Calculated properties

formula  case  functional  remark  result
amorphous oxide of In and Ga in the atomic ratio 3:1  O atom (bonded to 3 In at 2.07 to 2.13 Å), defect-free, quenched sample 2  DFT (r2SCAN)  such values missed their lab check; a learned potential made the glass  ¹⁷O C_Q 5.97 MHz; quadrupolar asymmetry 0.40
amorphous InGaZnO4 (cooled at 3 K/ps)  O atom (bonded to 1 Ga and 3 Zn; 3.02 Å from the defect) at interstitial H (charge -1; as a hydroxyl; nearest metals Ga at 2.4 Å, Zn at 2.5 Å, Ga at 2.5 Å, Zn at 2.7 Å and Zn at 2.8 Å)  LAK on r2SCAN geometries  such values missed their lab check; a learned potential made the glass; it may ionize in a larger cell; metals trap two of the electrons, and in HSE06 such forms are almost never as stable as charge +1; includes a lasting rearrangement of the glass  ¹⁷O C_Q -1.71 MHz
amorphous oxide of In and Zn in the atomic ratio 1:3  O atom (bonded to 1 In and 3 Zn; 3.21 Å from the defect) at an O vacancy holding two H (charge 0; as two H on metals; the missing O was bonded to 2 In and 2 Zn; nearest metals Zn at 1.9 Å, Zn at 2.3 Å, In at 2.4 Å, In at 2.6 Å and Zn at 2.7 Å)  DFT (r2SCAN)  such values missed their lab check; a learned potential made the glass; includes a lasting rearrangement of the glass  ¹⁷O C_Q -1.75 MHz; quadrupolar asymmetry 0.52
amorphous oxide of In and Ga in the atomic ratio 1:5  O atom (bonded to 3 Ga; 3.69 Å from the defect) at interstitial H (charge +1; as a hydroxyl; nearest metals Ga at 2.3 Å, Ga at 2.4 Å, Ga at 2.5 Å, Ga at 2.8 Å and Ga at 3.4 Å)  DFT (r2SCAN)  such values missed their lab check; a learned potential made the glass; includes a lasting rearrangement of the glass  ¹⁷O C_Q 6.05 MHz; quadrupolar asymmetry 0.29
amorphous mixed oxide of indium, gallium and zinc in the atomic proportions 2:3:1  O atom (bonded to 2 Ga and 1 Zn; 3.05 Å from the defect) at an O vacancy (charge 0; the missing O was bonded to 1 In and 2 Ga; nearest metals In at 1.4 Å, Ga at 2.0 Å, Ga at 2.5 Å, Zn at 3.5 Å and Ga at 3.5 Å)  HSE06 on r2SCAN geometries  such values missed their lab check; a learned potential made the glass  ¹⁷O C_Q 5.54 MHz
amorphous In-Ga oxide (In:Ga = 1:2)  O atom (bonded to 1 In and 2 Ga; to 3 Ga without the defect; 1.99 Å from the defect) at an O vacancy (charge +2; the missing O was bonded to 2 In and 1 Ga; nearest metals Ga at 2.1 Å, In at 2.4 Å, In at 2.7 Å, Ga at 3.0 Å and Ga at 3.4 Å)  DFT (r2SCAN)  such values missed their lab check; a learned potential made the glass  ¹⁷O C_Q 6.50 MHz; quadrupolar asymmetry 0.32
amorphous mixed oxide of indium, gallium and zinc in the atomic proportions 5:1:3  O atom (bonded to 4 In; 3.65 Å from the defect) at an O vacancy (charge +2; the missing O was bonded to 2 In and 2 Zn; nearest metals Zn at 2.3 Å, In at 2.6 Å, Zn at 2.8 Å, In at 2.8 Å and Ga at 3.1 Å)  HSE06 on r2SCAN geometries  such values missed their lab check; a learned potential made the glass; includes a lasting rearrangement of the glass  ¹⁷O C_Q -1.22 MHz
amorphous oxide of In and Zn in the atomic ratio 5:1  O atom (neighbours In at 2.00 Å (which has 4 O), In at 2.03 Å (5 O), In at 2.19 Å (5 O); 3.04 Å from the defect) at an O vacancy (charge +2; the missing O was bonded to 1 In and 2 Zn; nearest metals In at 2.4 Å, Zn at 2.4 Å, Zn at 2.7 Å, In at 3.6 Å and In at 3.7 Å)  LAK on r2SCAN geometries  such values missed their lab check; a learned potential made the glass  ¹⁷O C_Q 5.43 MHz; quadrupolar asymmetry 0.47